Computed values

Calculations on HfZr2TiSi8 (hafnium zirconium titanium silicide) in #38 with HSE yield a density of electronic states g(E) within roughly 0.4 eV on either side of the Fermi level of 0.230 states/eV per atom, a Voigt–Reuss–Hill shear modulus of 107.8 GPa, a Hill-averaged Young's modulus of 256.7 GPa and a Voigt-Reuss-Hill Poisson ratio ν_VRH of 0.191. With HSE12s, we obtain for TaRu3B (tantalum ruthenium boride) in #221 a density of electronic states g(E) within roughly 0.4 eV on either side of the Fermi level of 0.201 states/eV per atom. Calculations on a neutral Al_Ru center in Ru-Cu-Al compound RuCuAl4 in #139 (24-atom cell) with HSE yield a density of electronic states g(E) within roughly 0.4 eV on either side of the Fermi level of 0.313 states/eV per atom. With r2SCAN+SOC, we obtain for a Mg_Zr center in zirconium monosulfide (ZrS) in #129 (1 in 16) a density of electronic states g(E) within roughly 0.4 eV on either side of the Fermi level of 0.513 states/eV per atom. With HSE, we obtain for a Mn_Co center in ε-tricobalt nitride (1 in 18) (remark: doubtful: the cell isn't fully relaxed) a density of electronic states g(E) within roughly 0.4 eV on either side of the Fermi level of 0.121 states/eV per atom, a degree of spin polarisation around E_F of -54.41 %, a net magnetic moment of the simulation cell (spin only) of 38.1 μ_B and a largest local spin magnetic moment μ_spin of 3.857 μ_B. With BEEF-vdW, we obtain for a neutral Fe vacancy in TiFeSi in P-62m (27-atom cell) (remark: doubtful) a density of electronic states g(E) within roughly 0.4 eV on either side of the Fermi level of 0.652 states/eV per atom, a degree of spin polarisation around E_F of 14.66 %, a net magnetic moment of the simulation cell (spin only) of 4.927 μ_B and a largest local spin magnetic moment μ_spin of 1.383 μ_B. With LDA, we obtain for Sb substituting for Si in MnFeSi2 in Fm-3m (1 in 16) a density of electronic states g(E) within roughly 0.4 eV on either side of the Fermi level of 0.746 states/eV per atom. With r²SCAN, we obtain for an Ag_Mg center (8-fold site) in Mg-Sc-Au compound Mg4Sc5Au in #123 (1 in 16) a density of electronic states g(E) within roughly 0.4 eV on either side of the Fermi level of 0.899 states/eV per atom. Calculations on Ca2CdSbBr3 in #123 with r²SCAN yield a density of electronic states g(E) within roughly 0.4 eV on either side of the Fermi level of 0.160 states/eV per atom. Calculations on a neutral V_Rh center in La-Hf-Rh compound LaHfRh2 in #123 (32-atom cell) with r²SCAN yield a density of electronic states g(E) within roughly 0.4 eV on either side of the Fermi level of 0.763 states/eV per atom. Calculations on Zn substituting for Ga (5-fold site) in Sr2Pd4AuGa3 in P-4m2 (6.67% Zn) with GGA-PBEsol yield a density of electronic states g(E) within roughly 0.4 eV on either side of the Fermi level of 0.445 states/eV per atom. Calculations on a neutral H_i center in Sr2MgIr4Ge3 (strontium magnesium iridium germanide) in #115 (30-atom cell) with r2SCAN+rVV10+SOC yield a density of electronic states g(E) within roughly 0.4 eV on either side of the Fermi level of 0.359 states/eV per atom. Calculations on BaSb (barium antimonide) in #2 with vdW-DF-cx yield a density of electronic states g(E) within roughly 0.4 eV on either side of the Fermi level of 0.276 states/eV per atom. With GGA-PBEsol, we obtain for the Y-Pt-Cu compound Y3Pt8Cu in #8 a density of electronic states g(E) within roughly 0.4 eV on either side of the Fermi level of 0.577 states/eV per atom. With GGA-PBEsol, we obtain for a neutral Mg_Pt center (site 3 of 5) in Mg-Sc-Pt compound Mg3ScPt12 in #123 (32-atom cell) a density of electronic states g(E) within roughly 0.4 eV on either side of the Fermi level of 0.692 states/eV per atom. With r²SCAN, we obtain for Hg substituting for Al (4-fold site) in Ba7Al4Ge9 in Fmm2 (1 in 8) a density of electronic states g(E) within roughly 0.4 eV on either side of the Fermi level of 0.305 states/eV per atom.